Relaxed structures from a DFT study of these cases:
- an N vacancy with added F near the interface of Si3N4 on Si(001)
- an N vacancy near the interface of Si3N4 on Si(001)

They can include metastable forms and reference structures, such as a clean host or a free molecule. Learned potentials proposed many of the starting structures, and made any amorphous part.

A periodic cell (FH18N71Si163, charge +2), relaxed in r2SCAN:
253
Lattice="11.5491 0 0 0 11.5491 0 0.5542 0.4135 28.1478" pbc="T T T"
N 6.85 3.523 0.023
N 11.386 5.035 0.074
Si 6.579 8.938 0.1
N 6.568 10.623 0.157
H 0.106 5.989 0.284
N 4.031 3.954 0.475
N 4.159 0.191 0.599
Si 9.732 0.445 0.833
Si 9.923 4.548 0.986
Si 9.727 8.448 0.989
Si 2.471 3.475 1.164
Si 5.639 3.796 1.224
Si 2.809 7.726 1.334
Si 2.544 11.512 1.268
Si 5.649 11.404 1.45
Si 5.204 7.818 1.567
Si 9.976 2.365 2.233
Si 2.118 5.668 2.354
Si 9.767 6.376 2.385
Si 5.886 5.796 2.525
Si 9.633 10.19 2.497
Si 5.992 1.917 2.59
Si 2.159 9.629 2.594
Si 2.268 1.809 2.715
Si 5.719 9.662 2.953
Si 8.038 2.159 3.732
Si 0.18 6.05 3.711
Si 0.204 2.147 3.803
Si 7.873 6.043 3.784
Si 0.097 9.877 3.782
Si 3.962 5.764 3.895
Si 7.828 9.84 3.968
Si 4.145 1.927 4.066
Si 3.836 9.725 4.235
Si 0.182 4.106 5.121
Si 7.93 4.073 5.125
Si 0.164 0.22 5.202
Si 7.893 0.267 5.232
Si 0.163 7.92 5.151
Si 4.044 3.922 5.31
Si 3.946 7.69 5.326
Si 7.853 7.878 5.252
Si 4.003 0.117 5.5
Si 9.827 4.054 6.523
Si 9.808 0.175 6.606
Si 2.061 4.027 6.57
Si 6.019 4.027 6.564
Si 2.018 7.839 6.617
Si 5.928 7.832 6.603
Si 9.808 7.852 6.561
Si 2.011 0.197 6.693
Si 6.011 0.182 6.688
Si 9.81 2.146 7.919
Si 9.811 5.944 7.94
Si 2.036 2.148 7.987
Si 5.974 2.143 7.981
Si 2.052 5.928 7.962
Si 5.966 5.926 7.961
Si 2.065 9.76 7.973
Si 5.969 9.75 7.973
Si 9.804 9.763 7.952
Si 7.907 2.146 9.314
Si 11.684 2.145 9.349
Si 4.005 2.15 9.292
Si 7.885 5.945 9.31
Si 11.71 5.929 9.337
Si 4.006 5.953 9.283
Si 7.881 9.734 9.336
Si 11.715 9.739 9.347
Si 4.016 9.769 9.302
Si 4.013 0.18 10.589
Si 7.888 0.178 10.594
Si 11.716 0.167 10.618
Si 3.995 4.067 10.674
Si 7.879 4.063 10.709
Si 11.714 4.058 10.736
Si 4.012 7.843 10.693
Si 7.87 7.815 10.734
Si 11.724 7.814 10.742
Si 5.947 0.215 11.911
Si 2.102 0.196 11.951
Si 5.911 4.083 12.03
Si 9.798 11.662 11.951
Si 2.108 4.077 12.088
Si 9.796 4.072 12.081
Si 2.116 7.828 12.114
Si 5.915 7.827 12.091
Si 9.793 7.783 12.1
Si 9.816 2.053 13.239
Si 2.14 2.099 13.338
Si 5.883 2.122 13.292
Si 2.074 9.849 13.326
Si 9.792 9.757 13.346
Si 5.976 9.866 13.268
Si 5.879 5.91 13.545
Si 2.133 5.927 13.59
Si 9.801 5.918 13.582
Si 7.865 2.011 14.488
Si 11.724 2.02 14.581
Si 4.05 10.009 14.565
Si 7.859 9.734 14.67
Si 11.704 9.776 14.702
Si 4.025 2.18 14.764
Si 7.807 5.855 14.902
Si 11.757 5.927 14.977
Si 4.022 5.926 15.093
Si 7.859 11.727 15.898
Si 7.901 3.737 16.024
Si 4.105 8.209 15.975
Si 11.647 11.722 16.007
Si 4.005 0.278 16.109
Si 11.708 3.792 16.081
Si 7.757 7.863 16.146
Si 11.826 7.978 16.234
Si 3.98 3.802 16.526
H 9.601 9.792 17.152
Si 9.688 0.67 17.269
Si 9.796 3.135 17.272
Si 9.73 8.299 17.295
Si 6.028 11.692 17.339
Si 2.332 8.687 17.379
Si 1.991 11.788 17.389
Si 6.188 3.227 17.546
Si 5.897 8.543 17.451
Si 1.798 3.308 17.706
N 6.105 10.15 18.159
N 2.114 10.252 18.261
N 6.274 1.537 18.459
N 1.636 1.644 18.481
N 2.741 7.451 18.549
N 5.623 7.469 18.796
H 6.906 10.114 18.804
N 9.79 3.973 18.885
N 6.684 4.363 18.853
N 1.321 4.527 18.924
H 11.557 7.199 18.938
H 6.456 7.105 19.244
N 3.983 5.142 19.365
Si 4.147 6.889 19.399
N 11.141 9.88 19.447
Si 9.943 11.15 19.378
Si 1.339 7.351 19.554
Si 9.828 8.707 19.597
Si 8.227 4.112 19.651
Si 11.325 4.244 19.752
Si 1.254 10.143 19.785
Si 0.782 1.37 20.029
Si 5.394 4.455 19.977
Si 6.496 1.616 20.15
N 8.755 10.085 20.114
N 10.678 0.857 20.225
Si 2.445 4.9 20.233
F 4.975 2.808 20.288
H 10.071 1.646 20.409
N 7.677 2.7 20.641
N 0.501 2.923 20.649
N 1.653 8.741 20.573
N 1.741 6.331 20.82
H 4.055 10.36 20.848
N 1.6 11.54 20.802
H 6.188 8.82 20.906
N 9.299 7.766 20.984
N 8.371 5.071 21.089
N 4.165 7.131 21.192
N 10.939 5.06 21.266
N 5.924 0.677 21.488
Si 2.587 7.708 21.542
N 5.73 4.945 21.574
Si 8.396 9.234 21.601
H 6.59 5.485 21.651
Si 9.606 6.165 21.692
N 6.65 9.269 21.697
N 3.099 4.327 21.751
N 4.017 10.433 21.87
Si 11.241 3.475 22.034
Si 8.288 3.614 22.009
Si 4.287 5.649 22.183
Si 2.617 11.436 22.22
N 3.188 1.571 22.35
N 9.757 2.761 22.338
Si 5.709 10.535 22.328
Si 4.85 1.546 22.488
H 11.603 8.757 22.496
Si 2.501 3.127 22.831
H 11.043 11.546 22.808
N 11.316 7.956 23.049
N 2.428 8.076 23.123
N 0.823 3.025 23.203
N 8.979 9.537 23.238
N 9.294 6.412 23.422
N 7.986 3.808 23.706
Si 9.832 8.077 23.846
N 2.114 10.835 23.804
N 10.912 11.515 23.819
N 8.239 0.933 23.864
N 5.473 2.008 23.95
Si 9.112 2.411 23.891
N 4.248 5.904 23.882
Si 1.117 7.421 23.936
N 6.068 10.829 24.008
N 1.381 5.774 24.065
H 4.471 7.929 24.197
Si 9.259 11.068 24.202
Si 2.682 9.234 24.336
N 3.106 3.516 24.362
Si 6.661 0.846 24.544
H 0.625 5.261 24.517
Si 8.399 5.328 24.497
Si 2.841 5.199 24.745
N 4.334 8.825 24.655
Si 11.995 2.738 24.841
Si 0.813 11.537 24.794
N 7.045 6.296 24.885
N 10.287 2.521 25.046
Si 5.499 5.643 25.029
Si 4.449 2.812 25.165
N 1.418 8.423 25.331
Si 5.581 9.745 25.314
N 1.31 1.485 25.535
N 10.108 8.395 25.56
N 5.241 4.152 25.82
N 11.957 4.087 25.886
N 8.815 10.83 25.867
N 9.117 4.876 26.013
N 6.596 0.988 26.249
Si 10.316 3.722 26.248
N 11.91 10.704 26.16
N 6.99 8.838 26.27
Si 11.677 9.027 26.282
N 3.925 1.722 26.36
Si 6.772 7.08 26.449
Si 8.824 9.214 26.371
N 2.816 5.34 26.476
N 4.737 10.574 26.508
N 5.185 6.541 26.554
Si 5.036 0.611 27.045
Si 2.294 1.713 26.978
H 4.057 10.017 27.011
Si 4.438 5.094 27.096
Si 8.031 11.918 27.089
Si 1.413 4.58 27.161
H 10.277 3.23 27.619
Si 8.582 5.07 27.692
N 7.794 6.574 27.681
N 9.067 1.323 27.917
N 2.053 3.189 27.94
Si 12.004 11.063 27.85
H 2.995 8.329 28.047
N 11.61 9.233 28.038
N 2.04 11.876 28.012
H 7.75 2.97 28.134
H 8.375 7.297 28.094
N 8.851 8.987 28.073

A periodic cell (FH18N71Si163, charge +2), relaxed in r2SCAN:
253
Lattice="11.5491 0 0 0 11.5491 0 0.5542 0.4135 28.1478" pbc="T T T"
N 6.816 3.53 0.012
N 11.346 5.049 0.075
Si 6.564 8.934 0.084
H 0.036 6.02 0.239
N 6.571 10.613 0.193
N 3.988 3.975 0.485
N 4.137 0.174 0.624
Si 9.719 0.448 0.83
Si 9.885 4.562 0.985
Si 9.713 8.449 0.975
Si 2.432 3.481 1.165
Si 5.603 3.798 1.209
Si 2.798 7.721 1.337
Si 2.52 11.508 1.277
Si 5.632 11.392 1.461
Si 5.194 7.819 1.567
Si 9.963 2.37 2.224
Si 2.096 5.666 2.357
Si 9.753 6.384 2.39
Si 5.87 5.792 2.517
Si 9.624 10.185 2.493
Si 5.976 1.916 2.575
Si 2.144 9.621 2.599
Si 2.253 1.811 2.716
Si 5.707 9.652 2.963
Si 8.026 2.156 3.718
Si 0.165 6.048 3.714
Si 0.19 2.146 3.798
Si 7.859 6.039 3.779
Si 0.084 9.866 3.782
Si 3.95 5.754 3.888
Si 7.821 9.83 3.965
Si 4.138 1.923 4.057
Si 3.824 9.716 4.237
Si 0.179 4.1 5.119
Si 7.928 4.065 5.117
Si 0.159 0.215 5.194
Si 7.889 0.262 5.218
Si 0.159 7.913 5.154
Si 4.044 3.914 5.303
Si 3.946 7.675 5.318
Si 7.85 7.87 5.251
Si 4.002 0.112 5.491
Si 9.826 4.045 6.519
Si 9.803 0.169 6.593
Si 2.065 4.015 6.562
Si 6.021 4.017 6.556
Si 2.023 7.824 6.609
Si 5.925 7.822 6.597
Si 9.806 7.842 6.56
Si 2.011 0.189 6.681
Si 6.011 0.174 6.676
Si 9.818 2.134 7.912
Si 9.821 5.932 7.938
Si 9.807 9.759 7.941
Si 2.049 2.135 7.979
Si 5.982 2.132 7.972
Si 2.067 5.913 7.953
Si 5.974 5.915 7.952
Si 2.082 9.748 7.953
Si 5.972 9.743 7.96
Si 4.019 2.136 9.288
Si 7.916 2.131 9.305
Si 11.699 2.125 9.336
Si 4.02 5.94 9.277
Si 7.893 5.934 9.303
Si 11.73 5.911 9.326
Si 0.184 9.723 9.317
Si 7.883 9.724 9.321
Si 4.025 9.761 9.294
Si 4.034 0.168 10.589
Si 7.906 0.162 10.584
Si 0.212 11.689 10.595
Si 7.895 4.049 10.697
Si 11.744 4.035 10.72
Si 4.015 4.053 10.668
Si 4.023 7.833 10.681
Si 7.877 7.808 10.721
Si 11.742 7.806 10.714
Si 5.97 0.194 11.912
Si 9.84 11.604 11.904
Si 2.131 0.188 11.962
Si 5.934 4.069 12.027
Si 9.823 4.045 12.053
Si 2.133 4.06 12.084
Si 2.124 7.837 12.094
Si 5.924 7.822 12.082
Si 9.812 7.765 12.067
Si 9.893 1.998 13.157
Si 5.922 2.107 13.292
Si 9.843 9.721 13.331
Si 2.119 9.841 13.339
Si 6.007 9.85 13.281
Si 2.193 2.093 13.358
Si 2.114 5.933 13.55
Si 5.875 5.904 13.529
Si 9.826 5.899 13.542
Si 7.957 1.892 14.395
Si 11.751 2.006 14.564
Si 4.094 10.013 14.599
Si 7.913 9.665 14.652
Si 11.747 9.757 14.704
Si 4.089 2.144 14.803
Si 7.829 5.863 14.856
Si 11.756 5.944 14.97
Si 3.984 5.973 15.041
Si 8.042 3.686 15.811
Si 7.941 11.654 15.875
Si 11.609 3.797 16.034
Si 4.148 8.202 15.996
Si 11.698 11.715 15.99
Si 4.058 0.266 16.189
Si 7.846 7.813 16.166
Si 0.346 7.98 16.26
Si 3.801 3.884 16.419
H 9.658 9.773 17.158
Si 9.755 0.611 17.281
Si 9.749 3.096 17.329
Si 9.809 8.284 17.336
Si 6.127 11.534 17.346
Si 2.001 0.258 17.428
Si 2.41 8.711 17.43
Si 6.766 2.79 17.507
Si 5.968 8.398 17.465
Si 1.632 3.325 17.709
N 6.212 10.002 18.15
N 2.131 10.278 18.294
N 6.615 1.282 18.508
N 1.556 1.673 18.478
Si 4.873 4.027 18.54
N 6.64 4.179 18.604
N 2.846 7.475 18.579
N 5.696 7.318 18.799
H 7.021 9.991 18.788
N 9.666 4.039 18.862
N 1.196 4.562 18.902
H 11.663 7.353 18.946
N 3.887 5.104 19.343
H 6.508 7.037 19.339
F 4.498 2.659 19.379
Si 4.22 6.784 19.447
Si 10.008 11.136 19.42
Si 8.072 4.181 19.639
Si 1.438 7.446 19.584
Si 9.866 8.716 19.645
N 11.211 9.87 19.564
Si 11.201 4.293 19.749
Si 1.343 10.173 19.879
Si 0.755 1.409 20.075
N 8.778 10.108 20.084
Si 6.706 1.461 20.208
Si 2.338 4.891 20.225
N 10.662 0.859 20.287
H 10.039 1.629 20.501
N 7.638 2.76 20.603
N 11.928 2.973 20.634
N 1.882 8.783 20.617
N 1.739 6.366 20.81
H 6.206 9.115 20.81
N 1.634 11.617 20.834
H 4.022 10.211 20.92
H 5.571 3.874 20.958
N 9.234 7.807 20.991
N 8.157 5.158 21.07
N 10.803 5.109 21.246
N 4.276 6.832 21.24
N 5.928 0.86 21.569
Si 2.723 7.606 21.587
Si 8.367 9.308 21.605
N 2.845 4.301 21.746
Si 9.46 6.197 21.681
N 6.643 9.484 21.653
N 4.042 10.482 21.902
Si 11.127 3.511 22.037
Si 8.083 3.714 22.033
N 5.422 3.851 21.962
Si 4.268 5.256 22.189
Si 2.721 11.56 22.246
N 3.281 1.664 22.337
N 9.612 2.857 22.32
Si 4.978 2.139 22.419
Si 5.692 10.73 22.353
H 11.616 8.82 22.521
Si 2.398 3.068 22.84
H 11.02 11.577 22.823
N 11.32 7.997 23.037
N 2.469 8.056 23.132
N 0.713 2.98 23.193
N 8.971 9.585 23.23
N 9.241 6.464 23.415
N 7.914 3.878 23.753
N 4.226 5.802 23.84
Si 9.828 8.118 23.824
N 2.126 10.881 23.802
N 10.89 11.548 23.834
N 8.191 0.977 23.898
Si 9.026 2.475 23.888
Si 1.121 7.437 23.918
N 5.437 2.019 24.045
N 6.066 10.865 24.043
N 1.341 5.784 24.063
H 4.499 7.978 24.145
Si 9.227 11.121 24.219
Si 2.692 9.263 24.311
N 3.037 3.491 24.362
H 0.575 5.292 24.521
Si 8.351 5.393 24.511
Si 6.598 0.889 24.586
Si 2.798 5.177 24.732
N 4.334 8.833 24.665
Si 11.917 2.734 24.848
Si 0.807 11.55 24.789
N 6.985 6.33 24.899
N 10.207 2.564 25.045
Si 5.449 5.636 25.028
Si 4.402 2.803 25.189
N 1.412 8.453 25.305
Si 5.564 9.778 25.313
N 10.094 8.415 25.545
N 1.254 1.504 25.558
N 11.909 4.094 25.885
N 5.176 4.161 25.85
N 8.799 10.848 25.885
N 9.09 4.952 26.021
Si 10.262 3.769 26.238
N 11.901 10.713 26.157
N 6.565 0.991 26.303
N 6.969 8.857 26.29
Si 11.668 9.038 26.26
N 3.874 1.735 26.41
Si 8.812 9.225 26.365
N 2.762 5.344 26.471
N 5.12 6.56 26.55
Si 6.708 7.099 26.454
N 4.712 10.578 26.525
Si 2.246 1.726 26.997
H 4.018 10.016 27.002
Si 4.996 0.618 27.063
Si 4.382 5.111 27.097
Si 8.002 11.925 27.111
Si 1.366 4.589 27.156
H 10.192 3.27 27.608
Si 8.535 5.099 27.695
N 7.716 6.586 27.705
Si 11.982 11.061 27.844
N 9.04 1.332 27.942
N 1.995 3.205 27.96
N 11.597 9.232 28.027
N 2.005 11.884 28.035
H 7.719 2.98 28.117
H 8.324 7.309 28.081
H 2.974 8.322 28.054
N 8.84 8.975 28.067

A periodic cell (FH18N71Si163, charge +1, net moment 1 μB), relaxed in r2SCAN:
253
Lattice="11.5491 0 0 0 11.5491 0 0.5542 0.4135 28.1478" pbc="T T T"
N 6.847 3.511 0.021
N 11.383 5.041 0.069
Si 6.577 8.919 0.083
N 6.59 10.6 0.188
H 0.081 6.006 0.252
N 4.022 3.954 0.471
N 4.159 0.17 0.61
Si 9.733 0.441 0.832
Si 9.918 4.547 0.973
Si 9.724 8.444 0.983
Si 2.463 3.473 1.156
Si 5.63 3.787 1.213
Si 2.808 7.72 1.334
Si 2.543 11.505 1.268
Si 5.649 11.384 1.454
Si 5.203 7.812 1.565
Si 9.977 2.365 2.225
Si 2.113 5.663 2.351
Si 9.764 6.371 2.38
Si 5.881 5.787 2.518
Si 9.629 10.184 2.495
Si 5.988 1.907 2.581
Si 2.154 9.623 2.594
Si 2.268 1.808 2.71
Si 5.713 9.649 2.961
Si 8.036 2.156 3.723
Si 0.175 6.046 3.708
Si 0.203 2.145 3.797
Si 7.868 6.039 3.777
Si 0.092 9.87 3.78
Si 3.958 5.759 3.891
Si 7.825 9.834 3.967
Si 4.145 1.925 4.061
Si 3.83 9.72 4.236
Si 0.18 4.103 5.117
Si 7.927 4.069 5.119
Si 0.159 7.915 5.148
Si 0.161 0.217 5.197
Si 7.89 0.265 5.226
Si 7.851 7.873 5.248
Si 4.042 3.919 5.306
Si 3.942 7.684 5.324
Si 4 0.115 5.496
Si 9.825 4.053 6.519
Si 9.805 0.175 6.601
Si 2.059 4.025 6.567
Si 6.017 4.026 6.56
Si 2.015 7.835 6.614
Si 5.925 7.83 6.599
Si 9.805 7.849 6.558
Si 2.008 0.196 6.688
Si 6.009 0.181 6.683
Si 9.808 2.145 7.915
Si 9.809 5.942 7.938
Si 9.802 9.762 7.947
Si 2.034 2.147 7.984
Si 5.972 2.143 7.976
Si 2.05 5.926 7.96
Si 5.964 5.926 7.957
Si 5.967 9.75 7.968
Si 2.064 9.759 7.967
Si 7.904 2.148 9.31
Si 11.683 2.146 9.345
Si 4.003 2.152 9.29
Si 7.883 5.946 9.307
Si 11.709 5.929 9.333
Si 4.005 5.954 9.281
Si 7.879 9.735 9.331
Si 11.715 9.738 9.341
Si 4.014 9.77 9.297
Si 4.011 0.181 10.585
Si 7.886 0.18 10.589
Si 11.717 0.167 10.612
Si 3.993 4.069 10.672
Si 7.877 4.066 10.706
Si 11.714 4.06 10.733
Si 4.011 7.845 10.69
Si 7.868 7.818 10.731
Si 11.725 7.815 10.738
Si 2.1 0.2 11.947
Si 5.945 0.218 11.906
Si 9.798 11.665 11.943
Si 5.91 4.088 12.029
Si 2.107 4.081 12.087
Si 9.796 4.077 12.075
Si 2.116 7.832 12.113
Si 5.913 7.83 12.088
Si 9.794 7.786 12.094
Si 9.82 2.056 13.227
Si 2.141 2.103 13.336
Si 5.881 2.125 13.288
Si 9.792 9.76 13.338
Si 2.074 9.855 13.324
Si 5.975 9.87 13.266
Si 5.876 5.916 13.545
Si 2.133 5.933 13.591
Si 9.801 5.924 13.577
Si 7.869 2.013 14.473
Si 11.723 2.031 14.575
Si 4.05 10.02 14.566
Si 7.861 9.733 14.662
Si 11.701 9.788 14.697
Si 4.025 2.188 14.762
Si 7.809 5.857 14.897
Si 11.755 5.937 14.976
Si 4.021 5.931 15.098
Si 7.868 11.73 15.882
Si 7.907 3.735 16.007
Si 4.098 8.22 15.976
Si 11.648 11.736 16.003
Si 4.011 0.289 16.113
Si 11.707 3.802 16.078
Si 7.759 7.865 16.143
Si 11.819 7.994 16.232
Si 3.986 3.805 16.531
H 9.591 9.802 17.138
Si 9.688 0.679 17.263
Si 9.794 3.147 17.269
Si 9.726 8.312 17.301
Si 6.048 11.701 17.333
Si 1.991 0.261 17.391
Si 5.897 8.55 17.444
Si 2.321 8.719 17.377
Si 6.21 3.214 17.538
Si 1.792 3.325 17.709
N 6.121 10.156 18.138
N 2.104 10.278 18.26
N 6.329 1.528 18.445
N 1.631 1.663 18.474
N 2.721 7.492 18.544
N 6.681 4.391 18.806
N 5.609 7.493 18.791
H 6.901 10.119 18.807
N 9.774 3.99 18.874
N 1.299 4.545 18.913
H 11.546 7.239 18.931
N 3.946 5.192 19.32
H 6.431 7.153 19.276
Si 4.128 6.922 19.395
N 11.143 9.896 19.442
Si 9.941 11.161 19.377
Si 8.202 4.135 19.635
Si 1.324 7.39 19.557
Si 9.828 8.724 19.606
Si 11.309 4.255 19.748
Si 1.255 10.175 19.8
Si 5.35 4.46 19.903
Si 0.788 1.383 20.036
F 4.863 2.86 19.999
N 8.755 10.099 20.111
N 10.677 0.873 20.21
Si 6.49 1.6 20.16
Si 2.428 4.93 20.22
H 10.071 1.661 20.399
N 7.647 2.73 20.619
N 0.484 2.937 20.638
N 1.646 8.769 20.58
N 1.72 6.359 20.81
N 1.605 11.565 20.809
H 6.178 8.856 20.91
H 4.022 10.248 20.874
N 9.292 7.781 20.983
N 8.36 5.088 21.076
N 4.149 7.149 21.181
N 10.925 5.068 21.263
N 5.932 0.676 21.488
N 5.709 4.972 21.485
Si 2.58 7.727 21.543
H 6.58 5.493 21.556
Si 8.374 9.253 21.605
N 3.073 4.352 21.732
Si 9.595 6.175 21.685
N 6.64 9.303 21.7
N 4.009 10.41 21.883
Si 11.23 3.478 22.031
Si 8.266 3.626 21.993
Si 4.282 5.646 22.152
Si 2.673 11.486 22.229
N 3.224 1.581 22.349
N 9.737 2.765 22.321
Si 5.697 10.607 22.309
Si 4.949 1.876 22.395
H 11.609 8.76 22.5
Si 2.517 3.102 22.803
H 11.045 11.536 22.818
N 11.317 7.957 23.048
N 2.425 8.076 23.126
N 0.824 3.023 23.189
N 8.981 9.545 23.238
N 9.286 6.421 23.416
N 7.974 3.821 23.692
Si 9.831 8.085 23.838
N 2.118 10.844 23.809
N 10.909 11.516 23.828
N 8.227 0.933 23.887
Si 9.092 2.412 23.878
N 4.255 5.891 23.858
Si 1.118 7.42 23.938
N 5.456 1.941 24.021
N 6.085 10.805 24.012
N 1.382 5.773 24.058
H 4.465 7.939 24.186
Si 9.251 11.076 24.21
N 3.106 3.505 24.349
Si 2.68 9.245 24.327
H 0.625 5.257 24.502
Si 8.39 5.335 24.484
Si 6.631 0.826 24.562
Si 2.845 5.182 24.723
N 4.319 8.813 24.68
Si 11.996 2.741 24.825
Si 0.82 11.538 24.792
N 7.038 6.298 24.883
N 10.282 2.535 25.022
Si 5.492 5.635 25.017
Si 4.452 2.786 25.157
N 1.414 8.424 25.331
Si 5.571 9.748 25.3
N 1.298 1.491 25.545
N 10.107 8.39 25.557
N 5.228 4.149 25.816
N 11.95 4.089 25.878
N 8.824 10.824 25.883
N 9.108 4.88 26.003
Si 10.309 3.725 26.227
N 11.913 10.705 26.161
N 6.597 0.959 26.28
N 6.989 8.832 26.286
Si 11.675 9.028 26.274
N 3.916 1.735 26.396
Si 6.762 7.073 26.445
Si 8.825 9.205 26.369
N 2.809 5.332 26.463
N 5.176 6.537 26.55
N 4.738 10.566 26.517
Si 5.027 0.607 27.047
Si 2.285 1.718 26.983
H 4.032 10.014 26.988
Si 1.406 4.584 27.148
Si 4.43 5.086 27.081
Si 8.028 11.903 27.102
H 10.258 3.23 27.599
Si 8.573 5.062 27.68
N 7.776 6.561 27.686
Si 12.002 11.06 27.847
N 9.061 1.318 27.931
N 2.031 3.196 27.948
H 2.989 8.322 28.049
N 11.608 9.231 28.037
N 2.032 11.878 28.022
H 7.747 2.958 28.13
H 8.372 7.285 28.08
N 8.852 8.963 28.072
